Calculated properties

ordered Ba0.5Sr0.25Ca0.25 [No. 99]; PET-MAD-S 1.6 (machine-learned potential); formation energy from the elements 0.02 eV/atom
Ta2W3CN4 [P3m1]; HSE06 hybrid DFT; formation energy from the elements -0.59 eV/atom
BiLaO4 [No. 15]; DFT (PBEsol); average electron effective mass 0.37 m_0
CsF3 (cesium trifluoride) [No. 166]; WC; atomic volume 19.1 A^3/atom
In2TeS4 [No. 87]; DFT (PBEsol); static dielectric constant ε0 16.9
GaAlSb2 [I-42d]; r2SCAN meta-GGA; average electron effective mass 0.16 m_0
SnSrP2O8 [No. 12]; r2SCAN+D3(BJ) (remark: without LO-TO splitting); maximum zone-center phonon frequency (no LO-TO splitting) 1207 cm^-1
Ti2WTaC4 [No. 156]; SOGGA; formation energy from the elements -0.21 eV/atom